1. MoNb5 (P4/mmm): MACE-MPA-0 (machine-learned potential) elastic constant C11 310.0 GPa, elastic constant C12 131.2 GPa, elastic constant C13 124.2 GPa, elastic constant C33 297.9 GPa, elastic constant C44 -2.75 GPa
2. CsCl-type potassium fluoride, O-on-F substitution, 1 of 16 replaced: PBEsol net spin moment of the cell 0.999 μB, largest spin moment on one atom 0.710 μB
3. Pd2MgAs (Pnma): r2SCAN formation energy -0.59 eV per atom
4. GaInSc3N5 (Imm2), Al-on-In substitution, 1 of 5 replaced: r2SCAN lattice constant a 3.156 Å, lattice constant b 4.506 Å, lattice constant c 15.71 Å, mean distance from the doped site to its 6 nearest neighbours 2.164 Å, change in volume per atom -0.964 %
5. La6Sb3As2Te (C2/m), neutral La vacancy (next to 3 As and 3 Sb), 36-atom cell, from the pure elements: r2SCAN formation energy 5.03 eV
6. WRuO5 (Pmma): rev-vdW-DF2 (remark: doubtful: it includes the strain energy of another functional's geometry) formation energy -1.67 eV per atom
7. A15 PdV3, Na-on-vanadium substitution, 1 of 24 replaced: PBEsol density of states within about 0.4 eV of the Fermi level 1.216 states/eV per atom
8. Y6Pb3GeSi4 (P1): r2SCAN formation energy -0.66 eV per atom
9. WVNbTa (F-43m), (110) surface plane, d_slab = 11.2 Å: PBEsol work function 4.76 eV
10. Os7Sc4Ge6 (Im-3m), Ti-on-Sc substitution, 1 of 8 replaced: r2SCAN density of states within about 0.4 eV of the Fermi level 0.658 states/eV per atom
11. SnCo2Fe4Si (P-4m2): PBEsol bulk modulus 215 GPa
12. InLi2RbCl6 (R-3): HSE06 calculated widest gap near the Fermi level 5.413 eV, calculated gap between filled and empty levels 5.413 eV